Computed values

At the DFT-PBE level, a (110) slab of thortveitite (scandium disilicate) in #12 (5.1 Å thick layer) shows an electron affinity (EA) of 3.3 eV. According to DFT-PBE, the (010) surface of BeZn2S2Se in Imm2 (5.6 Å film) has an electron affinity (EA) of 3.4 eV.